Computed values

compound	space group	case	functional	remark	result
tetragonal La₂Pt₅Si₂	P4/mmm	-	PBEsol	-	calculated Eg 0.0 eV
triclinic CdPb₅S₂Se₄	P1	-	PBEsol	-	calculated minimum vertical band gap 0.370 eV
triclinic ordered Sn₀.₂₅Si₀.₇₅BiS	P1	-	PET-OMat-S+D3(BJ) (machine-learned potential)	-	E_f -0.2 eV/atom
triclinic Se₂S	P1	(001) biaxial strain, ε = -3.6%	rev-vdW-DF2	-	mean atomic volume 27 Å³ per atom
hexagonal TiMoS₄	P-6m2	(0001) biaxial strain, ε = +2%	LDA	-	density of states within about 0.2 eV of the Fermi energy 0.354 states/eV per atom; energy relative to the unstrained structure 9.994 meV per atom; mean biaxial stress (tension positive) 4.756 GPa
tetragonal CaMgFeGa₂	P4/mmm	-	PBEsol	not the ground state; doubtful	calculated density 4.384 g/cm³; average nearest-neighbour interatomic distance 2.488 Å; a-axis length 4.567 Å; unit-cell parameter c 4.716 Å; average of the 6 shortest interatomic distances from the Fe site 2.308 Å
trigonal ordered MnSb₀.₅As₀.₂₅P₀.₂₅	P-3m1	-	r2SCAN	-	bulk modulus K 81 GPa
tetragonal Sr₂OTe	P4/nmm	external pressure of 6 GPa	MGGAC	-	CBM effective mass 0.34 m_e